Calculated properties

1. AuCuSn2 (R3), +2% biaxial strain in the (0001) plane: DFT-r2SCAN density of states within about 0.4 eV of the Fermi level 0.350 states/eV per atom, energy relative to the unstrained cell 7.899 meV/atom, mean in-plane stress, positive in tension 3.159 GPa
2. RuCo₂NiSi₈ (No. 65), P = 10 GPa: DFT (LDA) density of states within about 0.4 eV of the Fermi level 0.303 states/eV per atom